Calculated properties

non-crystalline Ga-Zn oxide of metal composition Ga:Zn = 1:1, O atom (of a hydroxyl; neighbours Ga at 1.86 Å (which has 4 O), Zn at 1.95 Å (4 O); H at 0.973 Å; 0.97 Å from the defect) at interstitial H (charge +1; as a hydroxyl; nearest metals Ga at 2.4 Å, Zn at 2.6 Å, Zn at 2.9 Å, Ga at 3.2 Å and Zn at 3.2 Å), 1 eV broadening, energy scale calibrated to ZnO's measured peak by r2SCAN with a full core hole (remark: not checked against measurements; a learned potential made the glass; includes a lasting rearrangement of the glass) => maximum cross-section σ_max of the 1st of 2 O K-edge absorption peaks 1.60 Mb, oxygen K-edge photoabsorption cross section at peak 2 of 2 0.44 Mb
pre-reactive complex for gas-phase ligand exchange between RuHCl(CO)3 and BH3 to form RuH2(CO)3 and BH2Cl, singlet by PW6B95-D3(BJ)//ωB97X-D3(BJ) (remark: not checked against measurements) => enthalpy relative to the separated reactants at 298 K -61.7 kJ mol⁻¹
amorphous phase of In-Ga-Zn-O with 2:1:3 cation stoichiometry, O atom (bonded to 4 In; 3.23 Å from the defect) at an O vacancy (charge +2; the missing O was bonded to 3 In and 1 Ga; nearest metals In at 2.2 Å, In at 2.3 Å, In at 2.5 Å, Ga at 2.6 Å and Ga at 3.1 Å) by DFT-r2SCAN (remark: not checked against measurements; a learned potential made the glass; without the cell's charged background, about 0.2 eV higher per unit of positive charge; with the core hole its sign may differ) => initial-state ΔBE(O 1s) vs. the O mean in the defect-free film 0.15 eV, initial-state O 1s core-level binding energy shift relative to the same atom in the defect-free structure -0.09 eV
O_i near the a-HfO2/a-Al2O3 interface, 5.1 Å into the amorphous Al2O3 from interface 2, bonded to 2 O at charge +2, bonded to 3 Al at charge -2 by DFT-HSE06 (remark: one site in one model; the defect moves or rebonds away from this site; its depth differs with its charge; this method missed its lab check) => U_eff = E(q+1) + E(q−1) − 2E(q) at q = +1 -0.48 eV, U_eff = E(q+1) + E(q−1) − 2E(q) at q = 0 1.53 eV
amorphous In-Ga-Zn oxide (In:Ga:Zn = 3:1:1), Ga atom (with a share of the trapped electrons; neighbours O at 1.84, 1.87 and 1.87 Å; nearest metal In at 2.60 Å; 3.5 Å from the defect) at an O vacancy holding one H (charge -1; as H on metal; the missing O was bonded to 4 In; nearest metals In at 2.2 Å, In at 2.3 Å, In at 2.5 Å, In at 2.6 Å and Ga at 3.5 Å) by DFT-r2SCAN (remark: a learned potential made the glass; it may ionize in a larger cell; metals trap two of the electrons, and in HSE06 such forms are almost never as stable as charge +1) => excess s-electron population in the atomic sphere over that of the same atom in the absence of the defect 0.14
tetragonal strontium titanium oxide, titanium-site osmium (Os_Ti), net spin 2 μB at charge +2 and 3 μB at charge +1 by DFT-r2SCAN (remark: the carrier changes its orbital on the way; depends on the cell's size; may include a distortion of the host itself; such barriers missed their lab check, and real ones can be far lower) => classical electron capture barrier at charge +2 from the configuration coordinate diagram 0.15 eV, Eb (Marcus), electron capture, q = +2 0.16 eV, nonradiative hole capture barrier in the Marcus approximation, charge state +1 before capture 0.00 eV
(100) surface of copper, initially bare, with 7.9 chlorine atoms added per square nanometer, recoil ejection of Cu from the surface, kick along the outward normal to the Cu atom, which has 8 Cu-Cu and 2 Cu-Cl bonds to the surface and lies 1.66 Å below the highest atom, 1.01 nm² cell at 0 K, one trajectory after a recoil of 6.237 eV by r2SCAN molecular dynamics => potential energy gain after 107.72 fs 3.21 eV, potential energy gain after 136.91 fs 3.58 eV, potential energy gain after 163.32 fs 4.30 eV, potential energy gain after 189.18 fs 4.99 eV
SnSSe (S-Sn-Se from the top) on SnSe2 halfway between AbC AbC and AbC BcA stacking, sites lettered from the bottom, anions in capitals, strained to a common lattice by RPA@PBEsol on r2SCAN+rVV10 geometries (remark: not checked against measurements; sensitive to the layer spacing, which this method didn't relax) => total energy relative to the AbC AbC-stacked bilayer 15.58 meV per unit cell
W vacancies on Si-terminated WSi2(101) (C11b), ideal cut, lowest-energy termination by DFT-r2SCAN (remark: not checked against measurements; its lowest form is Si vacancy plus Si on W's site; a lower path may exist; a lower form of the defect may exist; may depend on the cell's size; may not be converged with the cell's size; uses lower magnetic states in which it wasn't relaxed; this ideal face wouldn't be stable in equilibrium) => Vineyard pre-exponential factor of the jump rate across [010] 610 THz, abs(ν‡), imaginary mode at the transition state, across [010] 2.5 THz
amorphous phase of In-Ga-Zn-O with 3:2:1 cation stoichiometry, O atom (bonded to 1 In, 1 Ga and 1 Zn at 1.86 to 2.11 Å), defect-free, quenched sample 3 by r2SCAN with semicore states (remark: such values missed their lab check; a learned potential made the glass) => C_Q (e²qQ/h) of ¹⁷O 6.76 MHz
Ga dangling bond with N_3 back-bonding and an added H, near the SiO2/Al0.25Ga0.75N interface on the polar faces, 0.6 Å into the Al0.25Ga0.75N from interface 1, the metal face, (0001), of Al0.25Ga0.75N against SiO2 by DFT-r2SCAN (remark: one site in one model; a lower structure may be missing; a form with H as a separate proton is probably lower; not checked against measurements) => Eb (>0 bound) vs. interstitial H at 4.8 Å in Al0.25Ga0.75N, EF = E_VBM(Al0.25Ga0.75N) -1.80 eV
α-cristobalite SiO2(101) with 4.9 single silanols per nm², S atom (in FeHS; bonded to H and Fe; accepting an H bond from O) of the adsorbed product of the step O-Fe(C5H5)* + H2S → O-Fe(SH)* + CpH (earlier: FeCp2 binds at O-H and loses Cp as CpH), coverage 0.61 per nm² by r2SCAN ΔSCF on r2SCAN+rVV10 geometries (remark: its lab check passed, but had no case like this; the product may have lower forms; less sure, as electrons probably drifted into a level that the hole pulls down) => S 2p3/2 BE (vs. E_vac of the adsorbate-free surface, one-point calibration to experiment) 168.08 eV
Ru (ruthenium metal) (P63/mmc), defect pair of titanium and off-center chlorine, each replacing one ruthenium atom,, 96-site supercell, 3.50 Å apart, on lattice sites 3.79 Å apart, sharing 2 host neighbours, Cl beside 3 Ru by RPBE on rescaled r2SCAN geometries (remark: the same calculation in r2SCAN missed its lab check on indium's pairs in Cu and Ag; may include binding to the vacancy beside Cl) => E_bind (> 0 attractive, < 0 repulsive) -0.048 eV
Rh(CH2CHCH2)3 on the (111) surface of rhodium precovered with 3.8 NH species per nm², 1.57 nm² cell by r2SCAN+rVV10//rev-vdW-DF2 (remark: the same calculation in rev-vdW-DF2 missed its lab check on clean surfaces; the slab's lower magnetic state isn't used) => adsorption energy E_ads (negative = bound) -1.52 eV
fluorinated monoclinic HfO2(-111), with 18.3 F per nm², reaction Hf* + 4 F* + N2H4(g) → Hf vacancy + HfF4(N2H4)(g) at a top Hf atom (originally bonded to 6 F; already out on the surface, 6.3 Å from its lattice site), in a rebuilt form of the surface, 1.31 nm² cell by r2SCAN+rVV10 (remark: not checked against measurements; the surface has many rebuilt forms, and lower ones may exist; the surface is metastable, as it has a lower form) => total reaction energy per atom removed 1.43 eV
an extra Y atom in organosilicate glass (SiCOH) with CH2 as a quarter of its bridges, charge +1, Fermi level at mid-gap, mean over cells' lowest sites by HSE06 on r2SCAN geometries (remark: not checked against measurements; the glass is a bond-switching model) => solution energy relative to a free yttrium atom -4.47 eV
the aqueous cleavage of the Zr-O bond of Zr(OSiH3)2(OH)-OSiH3 (a cluster model of a silicate of Zr) by HF with H3O⁺, 3 further explicit waters, etchant at 1 mol/L, its parts already together, a path on which the metal first binds the new group by LC-ωPBE-D3(BJ)/SMD//B3LYP-D4 (remark: this method missed its lab check; includes the metal's uptake of water; the metal may hold too few waters; forms with a further bridge, which can be much lower, were left out) => G(reactant complex) − G(separated reactants) at 25 °C -60.5 kJ mol⁻¹, Gibbs free energy of the first transition state (Zr-F bond formation) relative to the separated reactants at 25 °C -25.4 kJ mol⁻¹, Gibbs free energy of the first intermediate (bond intact, new non-water ligand on the metal) relative to the separated reactants at 25 °C -31.6 kJ mol⁻¹, relative Gibbs energy of TS2 (2 H transfers, 25 °C, separated reactants = 0) -27.0 kJ mol⁻¹, Gibbs free energy of the second intermediate (bond intact, new non-water ligand on the metal) relative to the separated reactants at 25 °C -80.2 kJ mol⁻¹, free energy of intermediate 3 with respect to the isolated reactants at 25 °C (bond not yet cleaved, metal bearing a new group other than water) -76.6 kJ mol⁻¹
adsorbate-free Co(0001), surface Co atom (bonded to 9 Co, and to O of the adsorbate; 0.1 Å above the adsorbate-free surface's top heavy atom; one of 3 alike) beside intact adsorbed CF3COOH, coverage 1.19 per nm² by r2SCAN ΔSCF on r2SCAN+rVV10 geometries (remark: its lab check passed, but had no case like this; about the mean of a spin-split line) => Co 2p3/2 CLS relative to the substrate component -0.15 eV, Co 2p3/2 XPS shift due to initial-state effects, measured from the substrate's own peak -0.15 eV, ΔBE_final(Co 2p3/2) vs. substrate peak 0.00 eV
bulk rock salt (Fm-3m) ZnO by r2SCAN+rVV10 (remark: not checked against measurements) => volume per cation 19.32 Å³, E_rel (ref. bulk WZ, P63mc) 148.0 meV per cation
rock-salt PbSe (Fm-3m), Sn on Pb's site by DD-RSH-CAM (remark: this method missed its lab check) => only stable charge state q 0.00 e
hexagonal boron nitride, pair made of boron-site silicon and nitrogen-site carbon (Si_B–C_N), at the measured lattice, charge +1, spin 1/2, about Cs symmetry, nucleus: N with 3 B at 1.43 to 1.46 Å, 3.21 Å from the atom with the most spin, mean of 2 alike by PBEsol on HSE06 geometries => isotropic part of the nitrogen-14 hyperfine tensor 1.36 MHz, nitrogen-14 anisotropic hyperfine parameter (A∥ − a)/2 0.96 MHz, quadrupolar coupling constant CQ for nitrogen-14 -0.17 MHz, Voronoi spin population of the atom 0.017 electrons
single Zn atom adsorbed on Ir(100) by r2SCAN+rVV10 (remark: this method missed its lab check on metal adatoms) => adatom adsorption energy, E_ads = E(slab+atom) − E(slab) − E(atom) -3.093 eV
monoclinic HfO2 (P21/c), Sn on Hf's site next to W on Hf's site, charge -2, spin 1, about C1 symmetry, nucleus: W with 7 O at 1.97 to 2.21 Å, part of the defect and with the most spin by r2SCAN on HSE06 geometries => Voronoi spin population of the atom 1.443 electrons
ZrO2 (zirconium oxide) (P21/c), baddeleyite structure, axes a < b < c, β = 99°, in shear on (011) along [100], other stresses relaxed by DFT-PBEsol => shear force per unit deformed area at 15.8% shear strain 12.4 GPa
AlN (aluminum nitride), pair made of a nitrogen vacancy defect and aluminum-site scandium (v_N–Sc_Al), charge +2, spin 1/2, about Cs symmetry, nucleus: Al with 3 N at 1.82 to 1.84 Å, 3.43 Å from the atom with the most spin by PBEsol on HSE06 geometries (remark: the isotropic part lacks core polarization) => isotropic ²⁷Al HFCC -3.51 MHz, ²⁷Al anisotropic hyperfine constant b (A∥ = a + 2b) 2.04 MHz
amorphous Ga-Zn oxide (Ga:Zn = 5:1), O atom (bonded to 3 Ga; 3.66 Å from the defect) at interstitial H (charge -1; as a hydroxyl; nearest metals Ga at 2.3 Å, Ga at 2.6 Å, Ga at 2.7 Å, Zn at 3.0 Å and Ga at 3.2 Å) by DFT-r2SCAN (remark: such values missed their lab check; a learned potential made the glass; metals trap two of the electrons; includes a lasting rearrangement of the glass) => C_Q (e²qQ/h) of ¹⁷O 5.25 MHz, electric field gradient asymmetry parameter 0.67
Si(001)-(2×1):H surface (termination intact outside the sites involved), band of the twist of GeH2 bonded to two Ge (one mode per cell) at the reacting site after the step Ge2H6(g) → Ge2H5* + H* (at the two atoms of one dimer (bare Ge and bare Ge)), 2.4 nm² cell by r2SCAN+rVV10 (remark: the product may have lower forms) => harmonic frequency 626 cm⁻¹, harmonic freq. (deuterated, H → D) 448 cm⁻¹
MeOH adsorbed on bare anatase TiO2(001), coverage 0.78 per nm², intact by r2SCAN+rVV10 (remark: the real surface's reconstruction is left out; the surface is metastable, as it has a lower form; at best metastable, as a reacted form is lower in r2SCAN+rVV10) => surface distortion energy 0.19 eV, adsorbate deformation energy 0.05 eV, interaction energy (E_int) of the distorted fragments, adsorbate and surface -1.35 eV, adsorption energy contribution from nonlocal vdW correlation -0.18 eV, zero-point vibrational energy difference upon adsorption 0.08 eV, highest harmonic ν̃ of the adsorbate 3768 cm⁻¹
RuTi (Pm-3m), Ag migration by the vacancy mechanism, on Ti's site, paired with a vacancy of Ti by RPBE on r2SCAN geometries (remark: not checked against measurements; may not be converged with the cell's size) => Eb(solute–vacancy), with Eb > 0 for attraction -0.34 eV
amorphous SiOCN network in which 11% of the atoms are hydrogen (simulation cell Si40O40N18C10H14), reaction Si-N + CH3OH → Si-OCH3 + H-N of one molecule with one Si-N bond, mean over 3 typical bonds by rev-vdW-DF2 on r2SCAN+rVV10 geometries (remark: barely checked against measurements; the glass is a bond-switching model; probably about 0.2 eV too low, to judge by coupled cluster on molecules; at some sites the attacked bond doesn't fully break; at some sites a higher saddle may lie on the way) => relative TS energy ΔETS (w.r.t. the gas-phase reactant and guest-free glass) 2.17 eV, transition-state energy above the molecule's lowest state beside the bond 2.45 eV
bare (001)-oriented monoclinic WO3 surface, ordered monolayer of the carboxylic acid C12H25NO2 (R-COOH → RCOO* + H*, R = 11-aminoundecyl, H* on a surface anion), 3.69 molecules per nm², 2 per cell by rev-vdW-DF2 (remark: this kind of calculation missed its lab check; protons moved, so the layer isn't quite the equation's product) => z_max(molecules) − z_max(uncoated surface), excluding H atoms 11.0 Å
(CH3)3CNH2 on Mo(110) in the presence of preadsorbed EtCp (2.3 ligands/nm²), 1.75 nm² cell by rev-vdW-DF2 (remark: this method missed its lab check on clean surfaces; the clean surface's cell may differ in width) => change in E_ads with respect to the pristine surface (positive = less strongly bound) 0.60 eV